At the transition-state theory on r²SCAN+rVV10 level, a single Cu adatom at an Zn-substituted B-type step of Cu(111), with every second edge atom replaced by Zn (remark: this method missed its lab check on barriers; the added element's arrangement is assumed) shows a periphery-diffusion hopping rate per path along the foot of the step at 25 °C of 980000 s⁻¹, a periphery-diffusion hopping rate per path along the foot of the step at 100 °C of 1.9e+07 s⁻¹, a periphery-diffusion hopping rate per path along the foot of the step at 250 °C of 5.5e+08 s⁻¹ and a periphery-diffusion hopping rate per path along the foot of the step at 400 °C of 3.6e+09 s⁻¹.
According to transition-state theory on RPBE with PBEsol's prefactor, a single Rh adatom at an Ag-substituted B-type step of Rh(111), with every second edge atom replaced by Ag (remark: the same calculation in r2SCAN+rVV10 missed its lab check on barriers; the adatom is metastable, as it's lower once it enters or rearranges the surface; the added element's arrangement is assumed) has a periphery-diffusion hopping rate per path along the foot of the step at 25 °C of 4000 s⁻¹, a periphery-diffusion hopping rate per path along the foot of the step at 100 °C of 230000 s⁻¹, a periphery-diffusion hopping rate per path along the foot of the step at 250 °C of 2.3e+07 s⁻¹ and a periphery-diffusion hopping rate per path along the foot of the step at 400 °C of 2.9e+08 s⁻¹.